Calculated properties

CaMgP2O7 (space group P-1) by r²SCAN+U -> Wulff shape elongation 1.158, particle flatness (Wulff model) 1.44, area fraction of the dominant facet family in the Wulff shape 27 %, mean specific surface energy of the Wulff polyhedron 0.56 J m⁻², formation energy of a 5 nm nanoparticle -2.925 eV/atom, sphericity Ψ of the equilibrium particle shape 0.85
Li4Mo3O8 (space group C2) by r²SCAN+U+rVV10 -> calculated smallest direct gap 1.47 eV